Calculated properties

Q: What does PBEsol Born charges give for the cell's unreacted Si-H bonds (8, held in place) around the step Cl* + H* → HCl(g) (at two bonded surface atoms (Si-Cl and Si-H)) on Si(110) with adsorbed H covering the rest of the surface (slab model with a cell area of 1.3 nm²) (remark: not checked against measurements; rough, from few k-points)?
A: The total IR intensity of their stretching modes before the reaction step (electric field normal to the surface) is 54 km/mol.